Calculated properties

compound  system  theory  remark  result
amorphous SiO2 surface bearing 4.1 OH groups per nm²  trihydrido(trimethylamine)aluminium adsorbed, 1.45 nm² slab cell, gas phase at 10 Pa  transition-state theory on ωB97M-V//r2SCAN+rVV10  not checked against measurements; one patch of a glass that a learned potential made; the slab has a lower form  log10 of the equilibrium fractional coverage by the intact molecule, ignoring reactions (250 °C) -2.7
W (110), bare  AlCl3 adsorbed on a full inhibitor layer of butanethiol (bound by BuSH → C4H9S* + ½ H2; 6.1 per nm²), less one molecule per cell,, 1.48 nm² slab cell, gas phase at 10 Pa  transition-state theory on rev-vdW-DF2//r2SCAN+rVV10  not checked against measurements; it binds more strongly between the inhibitors; the reference layer relaxed to a lower form; with estimated vibrations  log10 of the equilibrium fractional coverage by the intact molecule, ignoring reactions (250 °C) -8.9
amorphous HfO2 surface bearing 6.7 OH groups per nm²  reaction O-H* + Hf(NEtMe)4 → O-Hf(NEtMe)3* + HNEtMe (Hf(NEtMe)4 = tetrakis(ethylmethylamido)hafnium) at a full inhibitor layer of bis(dimethylamino)dimethylsilane (bound by SiMe2(NMe2)2 + H* → SiC4H12N* + C2H7N; 1.7 per nm²), 1.19 nm² slab cell, gas phase at 10 Pa  transition-state theory on optB88-vdW//r2SCAN+rVV10  not checked against measurements; a surface atom is drawn up, over an unknown barrier; an unconfirmed saddle; one patch of a glass that a learned potential made; with estimated vibrations  log10 of the net rate per site in s⁻¹, ignoring competing reactions (150 °C) -10.9; log10 of the net rate per site in s⁻¹, ignoring competing reactions (250 °C) -9.9; log10 of the net rate per site in s⁻¹, ignoring competing reactions (350 °C) -9.2
bare TiN(100) slab  reaction [C4H9S]* + TiBr4 → Br* + [C4H9S]TiBr3 at a full inhibitor layer of butanethiol (bound by BuSH → C4H9S* + ½ H2; 5.6 per nm²), less one molecule per cell,, 1.78 nm² slab cell, gas phase at 10 Pa  transition-state theory on rev-vdW-DF2//r2SCAN+rVV10  not checked against measurements; from a constrained structure, not a true saddle; in the adsorbed product the ligand only bridges to the surface; other bonds change too; the reference layer relaxed to a lower form; with estimated vibrations  log10 of the net rate per site in s⁻¹, ignoring competing reactions (250 °C) -19.4; log10 of the net rate per site in s⁻¹, ignoring competing reactions (400 °C) -15.3; log10 of the net rate per site in s⁻¹, ignoring competing reactions (550 °C) -12.7
Al2O3 (amorphous, bare surface)  tetrakis(tert-butoxo)hafnium adsorbed, slab cell with a surface area of 1.11 nm²  optB88-vdW//r2SCAN+rVV10  not checked against measurements; crowded by its periodic images; one patch of a glass that a learned potential made  molecular adsorption energy (negative if bound) -4.00 eV
bare Ru(0001)  reaction Ru(EtCp)2 → C14H17Ru* + H* (by C-H scission; Ru(EtCp)2 = bis(ethylcyclopentadienyl)ruthenium) at a full inhibitor layer of pinacolborane (bound by HBpin → BC6H12O2* + ½ H2; 2.5 per nm²), less one molecule per cell,, 1.57 nm² cell  r2SCAN+rVV10  an unconfirmed saddle  Bader charge of the reacting Ru atom at the transition state 0.09 e; Bader charge of the reacting C atom at the transition state -0.23 e; Bader charge of the reacting H atom at the transition state 0.02 e
clean (111) face of CoSi2 exposing a Si-Co-Si triple layer  reaction Hf(NMe2)4 → C8H23HfN4* + H* (by C-H scission; Hf(NMe2)4 = tetrakis(dimethylamido)hafnium) at a full inhibitor layer of (dimethylamino)trimethylsilane (bound by SiMe3(NMe2) → SiC5H14N* + H*; 2.7 per nm²), less one molecule per cell,, 1.10 nm² slab cell, gas phase at 10 Pa  transition-state theory on rev-vdW-DF2//r2SCAN+rVV10  not checked against measurements; assumes that the H is carried off; with estimated vibrations  log10 of the net rate per site in s⁻¹, ignoring competing reactions (150 °C) -16.1; log10 of the net rate per site in s⁻¹, ignoring competing reactions (250 °C) -14.7; log10 of the net rate per site in s⁻¹, ignoring competing reactions (350 °C) -13.7
bare Cu(111)  reaction Ru(EtCp)(dmpd) → C14H19Ru* + H* (by C-H scission; Ru(EtCp)(dmpd) = (2,4-dimethylpentadienyl)(ethylcyclopentadienyl)ruthenium) at a full inhibitor layer of butanethiol (bound by BuSH → C4H9S* + ½ H2; 6.1 per nm²), less one molecule per cell,, 1.48 nm² cell  r2SCAN+rVV10  not checked against measurements; a product has no bond to the surface, and might desorb  reaction energy (from the separated reactants to the adsorbed products) 0.59 eV
bare Mo(110)  reaction [C4H9S]* + MoO2Cl2 → Cl* + [C4H9S]MoO2Cl* at a full inhibitor layer of butanethiol (bound by BuSH → C4H9S* + ½ H2; 5.9 per nm²), less one molecule per cell,, 1.54 nm² cell, gas at 10 Pa  transition-state theory on rev-vdW-DF2//r2SCAN+rVV10  not checked against measurements; from a constrained structure, not a true saddle; the adsorbed precursor is ionized, so this holds only at about one per cell; the top may be a constrained point on the way into the layer; the top of the way in, as none of the reaction's own was located; with estimated vibrations  log10 of the rate constant of the reaction from the adsorbed state in s⁻¹ (400 °C) 5.9
amorphous MoO3 with 4.1 OH/nm² (model of the native oxide on Mo)  reaction MoCl5 → MoCl4* + Cl* at a full inhibitor layer of butylphosphonic acid (bound by BuPO3H2 + OH* → PC4H10O3* + H2O; 3.4 per nm²), slab cell with a surface area of 1.46 nm²  r2SCAN+rVV10  not checked against measurements; a lower path may exist; a structure isn't fully relaxed; from a constrained structure, not a true saddle; may be too low, as electrons probably enter the slab's coarsely sampled conduction band; one patch of a glass that a learned potential made  transition-state energy (relative to the separated reactants) -0.34 eV; activation barrier (from the adsorbed state) 0.84 eV; shift of the transition-state energy by the inhibitor (inhibited less uninhibited surface, each at its best site) 0.44 eV
non-crystalline Si3N4 with 4.3 surface NH2 and 4.3 surface NH per square nanometer  reaction C4H7O2* + H2O → nPrCOOH + OH* at a full inhibitor layer of butanoic acid (bound by nPrCOOH + NH2* → C4H7O2* + NH3; 4.3 per nm²), 1.16 nm² slab cell, gas phase at 10 Pa  transition-state theory on ωB97M-V//r2SCAN+rVV10  r2SCAN+rVV10 missed its lab check on layers' densities and losses; a higher saddle may lie on the way; a lower path may exist; an unconfirmed saddle; its edge-sharing tetrahedra may be unusually reactive; one patch of a glass that a learned potential made; the slab has a lower form; with estimated vibrations  Arrhenius activation energy of the reaction from the adsorbed state (250 °C) 1.05 eV; log10 of the rate constant of the reaction from the adsorbed state in s⁻¹ (250 °C) 4.5; log10 of the reverse rate constant in s⁻¹ (250 °C) 7.0; log10 of the reaction probability per collision (250 °C) -6.4